Q: What does HSE12s give for trigonal WSn3S6Te2 (space group P3m1, trigonal) (lattice parameters set to WMo3S6Te2 values)?
A: The computed bandgap energy is 0.00 eV.

Task: estimate the HSE06 result for monoclinic K2ThSnSe3S (space group Pm, monoclinic).
Answer: computed bandgap energy 1.87 eV

Task: estimate the r2SCANh result for Hg2Zn3Se4Te (space group R3m) (at 6 GPa).
Answer: computed bandgap energy 0.80 eV

Task: estimate the v2-sregTM result for orthorhombic cobalt monosilicide (CoSi) (space group Pnma, orthorhombic).
Answer: computed bandgap energy 0.00 eV

Task: estimate the SCAN0 result for monoclinic Zn3CdO2S2 (space group C2, monoclinic).
Answer: computed bandgap energy 3.07 eV

Q: What does DSH give for orthorhombic antimony oxysulfide (Sb2OS2) (space group Cmc21, orthorhombic)?
A: The computed bandgap energy is 1.29 eV.

Task: estimate the r2SCAN+rVV10 result for tetragonal Mg4AsSe2Cl (space group I4/mmm, tetragonal).
Answer: computed bandgap energy 1.95 eV

Q: What does HSE06 give for monoclinic Cs3RbBr8 (space group Cm, monoclinic)?
A: The computed bandgap energy is 3.08 eV.